At the DFT-r2SCAN level, HfZrW2N4O4 [No. 8] shows a calculated band gap of 1.38 eV.

According to GFN1-xTB (tight binding), HfTi3O8 [Immm] (remark: doubtful) has a mean electron mass of 1.97 m_e.